Calculated properties

With rev-vdW-DF2, we obtain for Rh(100) with adsorbed NH (remark: this method missed its lab check) a formation energy (against NH3(g) and H2(g)) of -0.46 eV.

Calculations on C on Si's site near the interface of SiO2 on the polar faces of 4H-SiC (model 3) (1.7 Å into the amorphous SiO2 from interface 1, the Si face, (0001), of 4H-SiC against SiO2, at a site bonded to 4 O, Fermi level at the VBM of 4H-SiC, against graphite and Si) with HISS (remark: one site in one model; not checked against measurements) yield a formation energy (charge 0) of 6.39 eV, a formation energy (charge -1) of 11.19 eV and a formation energy (charge -2) of 14.10 eV.

Calculations on atomic N adsorbed on Al/Co-terminated CoAl(110) precovered with 5.5 Al(CH3) per nm² (0.91 nm² cell) with RPBE//rev-vdW-DF2 (remark: the same calculation in rev-vdW-DF2 missed its lab check on clean surfaces) yield a formation energy (against NH3(g) and H2(g)) of 0.95 eV and a change in adsorption energy from the clean surface (positive if weaker) of 0.34 eV.

Calculations on Ru(PF3)3 on Al/Ru-terminated RuAl(110) with r2SCAN+rVV10//rev-vdW-DF2 (remark: the same calculation in rev-vdW-DF2 missed its lab check; the slab's lower magnetic state isn't used) yield a formation energy (against Ru(s), HF(g), PH3(g) and H2(g)) of -8.55 eV.